First-principles data

According to DFT (r2SCAN), Sc5Sn2Si2 [Cmce] has a perceptual lightness L* of 73, an a* coordinate in CIELAB color space of 1, a color parameter b* of 1 and a chroma C* of 2.
According to DFT (r2SCAN), Mo4 Ni1 Zr9 [#194] has a perceptual lightness L* of 81, an a* coordinate in CIELAB color space of 1, a color parameter b* of 2 and a chroma C* of 2.
According to DFT (r2SCAN), Al2 Ba1 Cu1 [#160] has a perceptual lightness L* of 75, an a* coordinate in CIELAB color space of -5, a color parameter b* of 4 and a chroma C* of 7.
According to DFT (r2SCAN), As1 Cu5 Pd6 [#71] has a perceptual lightness L* of 81, an a* coordinate in CIELAB color space of 1, a color parameter b* of 6 and a chroma C* of 6.